Computed values

Task: estimate the RPBE//rev-vdW-DF2 result for the reaction NH* → H* + N* on Si-terminated MnP-type RhSi(011) (axes b < a < c) (remark: not checked against measurements).
Answer: reaction energy with each species adsorbed separately 0.57 eV

Task: estimate the r²SCAN+rVV10 result for a C atom (in C2H5; bonded to 2 H and C, and to 3 Ru of the surface) of the adsorbed product of the step ZnEt2 → ZnEt* + Et* on pristine Ru(0001) (coverage 0.99 per nm²) (remark: the product may have lower forms).
Answer: bond distance R(C–H) 1.15 Å, interatomic distance between bonded C atoms 1.54 Å, d_min(C_ads–Ru_surf) 2.17 Å, max. C-Ru bond length (adsorbate-substrate) 2.36 Å and z coordinate relative to the highest non-hydrogen atom of the slab without adsorbate 1.7 Å

Q: What does r²SCAN+rVV10 give for wurtzite GaN with Sc on 25% of the cation sites ((0001) film at -3% biaxial strain, one quasi-random Ga36Sc12N48 cell) (remark: the same calculation in HSE06 missed its lab check)?
A: The calculated Eg (counting any defect levels) is 3.04 eV.

Q: What does HSE06-D3(BJ)//r²SCAN+rVV10 give for the reaction Mo(C6H6)2 → Mo(C6H6)* + C6H6 on a-WO3 surface (4.1 OH nm⁻²) representing the native oxide of tungsten (1.46 nm² cell) (remark: not checked against measurements; a structure isn't fully relaxed; its electronic state is in doubt; may be too low, as electrons probably enter the slab's coarsely sampled conduction band; one patch of a glass that a learned potential made)?
A: The E(separated products) − E(separated reactants) is -0.73 eV.

Q: What does r²SCAN on r²SCAN+rVV10 geometries give for a surface O atom (bonded to Ga, Zn and In; 2.0 Å below the surface's top heavy atom) of bare amorphous InGaZnO4 (remark: one small patch, and a learned potential made the glass)?
A: The Bader charge on O in the ground state is -1.25 e and the Bader charge on core-ionised O, counting the hole's positive charge is -0.77 e.

Task: estimate the hybrid DFT (HSE06) result for Re on W's site in free-standing monolayer WSe2 (2H) under 2% biaxial tension.
Answer: stable defect charge q (EF = midgap) 1 e, upper limit of the stable charge-state range 1 e and minimum stable charge state 0.00 e

Q: What does scalar-relativistic r²SCAN give for an isolated neutral Sn–Re atom pair (lowest electronic state found, the interaction energy over the bare nuclei's repulsion) (remark: not checked against measurements; lacks spin-orbit coupling, which matters here)?
A: The φ(r = 1.8 Å) is 0.000256, the φ(r = 2 Å) is 3.63e-05, the φ(r = 2.2 Å) is -7.18e-05 and the φ(r = 2.4 Å) is -0.000117.

Task: estimate the ωB97M-V//ωB97X-D3(BJ) result for the reactant complex of the gas-phase reaction Hf(CH3O)(MeCp)2(CH3) + Si(OH)(NH2)3 → Hf(OSi(NH2)3)(CH3O)(MeCp)(CH3) + MeCpH (singlet; second reactant: a molecular model of a silanol on nitride; surface modeled: silicon nitride; MeCpH: 1-methylcyclopentadiene) (remark: not checked against measurements).
Answer: 298 K enthalpy referenced to the isolated reactants -36.5 kJ mol⁻¹